Compound	Symmetry	Case	Theory	Result
Zn<sub>5</sub>HgSSe<sub>5</sub>	R3	-	DFT-r2SCAN	calculated smallest direct gap 1.401 eV
C<sub>4</sub>H<sub>6</sub>N<sub>2</sub>S<sub>3</sub>	P2<sub>1</sub>/c	-	HSE06+D3	calculated smallest direct gap 3.782 eV
AlB<sub>2</sub>N<sub>3</sub>	Cm	at p = 3 GPa	r²SCAN+rVV10	calculated smallest direct gap 3.537 eV
thiourea (CH<sub>4</sub>N<sub>2</sub>S)	Pnma	at p = 4 GPa	HSE06+D3	calculated smallest direct gap 4.298 eV
CdAl<sub>4</sub>Sb<sub>4</sub>Se	R3m	-	HSEsol	calculated smallest direct gap 1.413 eV
Pb<sub>3</sub>Hg<sub>3</sub>SeTe<sub>5</sub>	Cm	-	DFT (LDA)	calculated smallest direct gap 0.712 eV
BeMnS<sub>2</sub>	I-42d	at p = 1.5 GPa	DFT-HSE06	calculated smallest direct gap 3.854 eV; largest spin moment on one atom 4.389 μB; median energy of the optical transitions 8.441 eV
C<sub>7</sub>H<sub>8</sub>Cl<sub>2</sub>O<sub>4</sub>	C2	at p = 4 GPa	HSE06+D3	calculated smallest direct gap 5.223 eV